Computed values

SevenNet-l3i5 (machine-learned potential) gives rhombohedral KCu3O2 (R-3m) a volume of 17.4 Å³ per atom. DFT (PBE) gives trigonal NbMoN2 (P-3m1) (lattice parameters set to VMoN2 values) a density of states within about 0.4 eV of the Fermi level of 0.369 states/eV per atom. DFT (PBEsol) gives rhombohedral Mn3FeSi4 (R3) (+3% [1-100]/[0001] shear strain) a mean distance to the nearest neighbour of 2.257 Å, a shortest distance from Si to its first shell of neighbours of 2.243 Å and a longest distance from Si to its first shell of neighbours of 2.796 Å. DFT (PBE) gives monoclinic ordered In0.5Ga1.5NAs (Pm) (under uniaxial strain of +0.5% in the [010] direction) a volume of 18.5 Å³ per atom.